Simulation summary

At the DFT-r2SCAN level, BHf2In (P6_3/mmc, no. 194) shows an enthalpy of formation of -0.52 eV atom⁻¹.
At the r2SCAN+U level, B2CaMnO5 (P2_1/c, no. 14) shows a bulk modulus K of 105 GPa.
According to a hydrogen-like model (on r2SCAN+rVV10's band mass), an Al_{i} center in Ag2In2SSe3 (C2, no. 5) (remark: a hydrogen-like estimate) has a donor energy level below the bottom of the conduction band of 0.01 eV.
At the DFT-r2SCAN level, Fe6Ga2B (Fm-3m) shows a volume of 11.8 A^3/atom.
According to DFT-r2SCAN, the perovskite calcium titanate(001) surface (Pnma, no. 62) has an E_surf of 1.13 J/m2.
According to DFT-r2SCAN, CuNiRuSi (F-43m, no. 216) has a volume of 11.7 A^3/atom.
According to r2SCAN+U, MoO8P2Ra (P-1, no. 2) has a shear modulus G of 36 GPa and an E-modulus of 91 GPa.
At the DFT-r2SCAN level, Ag2F7Zn2 (Fd-3m, no. 227) shows a volume of 12.7 A^3/atom.